HfTaV2Ge2 (space group P4mm, No. 99), Zr incorporated on the Hf sublattice, site fraction 1/4 | optPBE-vdW | electronic DOS in a window of about ±0.4 eV centered on the Fermi energy: 0.506 states/eV per atom
MnNi3Ga2 (space group P-3m1), (10-10) surface, 10.5 Å film | r2SCAN | workfunction: 4.72 eV
dipalladium silicide (space group P31m, No. 157), Mn incorporated on the Pd sublattice (11-fold site), site fraction 1/18 | r²SCAN+rVV10 | electronic DOS in a window of about ±0.4 eV centered on the Fermi energy: 0.197 states/eV per atom | spin polarisation near the Fermi level: -20.24 % | M_tot per cell: 4.135 Bohr magnetons | maximum site-projected spin moment: 4.080 Bohr magnetons
Al5P4Sb (space group Cm), (010) surface, 7.9 Å film | r2SCAN | E_vac − E_CBM: 4.21 eV
Zn5SSe2Te2 (space group Cm, No. 8), (0 1 0) slab, 6.1 Å thin film | HISS | calculated minimum direct energy gap: 3.207 eV
Hf3TaFe4 (space group P4/mmm, No. 123), (1 1 0) slab, 4.3 Å thin film | r2SCAN | workfunction: 4.07 eV
Ti5TaN6 (space group C2/m, No. 12), neutral He in an interstitial position, 36 atoms per supercell, pure elements as reference | r2SCAN | E_form: 4.98 eV
Sc4FeRh3 (space group I4/mmm), (100) surface, 6.7 Å film | HSE06 | workfunction: 4.16 eV
BaMg2AgGe (space group I4mm, No. 107) | r2SCAN | electronic DOS in a window of about ±0.4 eV centered on the Fermi energy: 0.418 states/eV per atom
palladium, Y substitutional, site fraction 1/27 | PBEsol | electronic DOS in a window of about ±0.4 eV centered on the Fermi energy: 1.504 states/eV per atom
Pt2Cu (space group P3m1, No. 156), Mn incorporated on the Cu sublattice (next to 3 Cu and 9 Pt), site fraction 1/12 | PBEsol | electronic DOS in a window of about ±0.4 eV centered on the Fermi energy: 0.820 states/eV per atom | spin polarisation near the Fermi level: 1.32 % | M_tot per cell: 4.254 Bohr magnetons | maximum site-projected spin moment: 3.788 Bohr magnetons
Sr3NiAl3Ge2 (space group P-62m, No. 189) | MACE-MPA-0 (machine-learned potential) | polycrystalline shear modulus in the Voigt-Reuss-Hill approximation: 27.41 GPa | polycrystalline Young's modulus (Hill): 68.72 GPa | elastic stiffness coefficient c11: 62.91 GPa | elastic stiffness coefficient c12: 32.50 GPa | elastic stiffness coefficient c13: 32.14 GPa | elastic stiffness coefficient c33: 110.2 GPa